At the r²SCAN level, cubic CuCr5Se8 in F-43m (biaxial ε∥ = +1.2%, (001) plane) shows a volume per atom of 21 A^3/atom.
At the r²SCAN level, cubic NbCo2Si in Fm-3m shows an optical reflectance for 589 nm light of 46.40 %, an extinction coefficient at 589 nm of 0.861, an optical constant n at 193 nm of 1.741 and an extinction coefficient at 193 nm of 2.380.
At the MACE-MPA-0 (machine-learned potential) level, cubic Pb3SiO in Pm-3m shows a volume per atom of 25 A^3/atom.
According to GGA-PBEsol, orthorhombic Cu2Al4AsPSe4 in C222 has a formation energy from the elements of -0.6 eV/atom.
At the PBEsol+DMFT level, B20 chromium monogermanide shows a largest persistent d-electron local moment in the paramagnet of 0.905 Bohr magnetons, a largest instantaneous d-shell magnetic moment of 2.196 Bohr magnetons and a quasiparticle mass enhancement factor m*/mb of 1.964.
According to HSE06, hexagonal Cu2Sn in P63/mmc has a DOS within ~0.2 eV of EF of 0.214 states/eV per atom.
According to LDA (VWN), orthorhombic Hf2ZrCrN4 in Pmmm has a DOS within ~0.2 eV of EF of 0.402 states/eV per atom, a DOS spin polarization near EF of 8.25 % and a highest spin moment of any atom of 2.343 Bohr magnetons.
At the GGA-PBEsol level, Hf4AuGeC2 in P-6m2 shows a formation energy from the elements of -0.8 eV/atom.